According to DFT-r2SCAN, an ordered alloy with Sc on 1 of 16 Cu sites in Cu (space group Fm-3m) (neutral Cu15Sc cell of symmetry Im-3m) (remark: good to about 1 Å³) has a volume change per Sc atom relative to the pure host of 9.5 Å3.